First-principles data

formula	symmetry	case	functional	result
Nb$_3$Sn$_8$	C2/c, #15	NM calculation	r2SCAN+rVV10	cell volume per atom 23.4 Å3/atom
HfZrReCu	F-43m, #216	-	r2SCAN+rVV10	cell volume per atom 17.2 Å3/atom
ZrSeS	P2/m	(10-1) surface	r2SCAN+rVV10	IP 6.46 eV
LuIn	P4/mmm, #123	-	DFT-PBE	net spin moment 0.00 μB per atom
CaCu$_2$O$_4$	I4$_1$/amd, #141	-	DFT (r2SCAN)	net spin moment 0.00 μB per atom
Cu$_2$Ga$_2$Al	P-3m1, #164	(01-12) surface	DFT (r2SCAN)	surface energy σ 0.74 J m-2
NdPt$_2$H$_2$	P6/mmm, #191	(11-20) surface	DFT (r2SCAN)	work function 4.00 eV
LiTiON	Pmmn, #59	-	r2SCAN+rVV10	density ρ 3.91 g/cm³; energy relative to competing phases 7 meV per atom; E$_{coh}$ per atom 5.83 eV atom⁻¹